First-principles data

* BiSbNb2Cl16 in C2: DFT (PBE) (remark: doubtful: it includes the strain energy of another functional's geometry) energy of mixing from BiNbCl8 and SbNbCl8 in the P2 structure -0.197 meV/atom